DFT results

trigonal ZrPt2S4Te2 in P3m1 by rVV10 (remark: without LO-TO splitting) → ω_max(Γ) 303 cm-1
monoclinic ordered KGa0.5Al0.5O2 in P2/m by HISS+SOC → effective mass of electrons 0.41 m0
monoclinic lutetium scandium titanium oxide (LuScTi2O7) in C2 by r2SCAN meta-GGA → volume per atom 13.6 Å³ per atom
VWRhNi in Pmmm by HSE12 → computed VBM–CBM gap 0.00 eV
tetragonal VTaSi2P2 in P4mm, constrained to the TaVSi2As2 lattice by MS2 → near-Fermi-level density of states (DOS, window half-width ≈ 0.2 eV) 0.272 states/eV per atom
Zn7Al in Fm-3m by DFT (PBEsol) → compression modulus 87 GPa
orthorhombic rubidium yttrium lutetium fluoride (RbYLuF7) in Amm2 by AK13 → average high-frequency dielectric constant 2.027, orientationally averaged refractive index in the long-wavelength limit 1.424
orthorhombic Nb-W-Au compound NbWAu8 in Cmmm by PET-MAD-S 1.6 (machine-learned potential) → lowest optical phonon frequency at Γ (imaginary shown as negative) 40.58 cm-1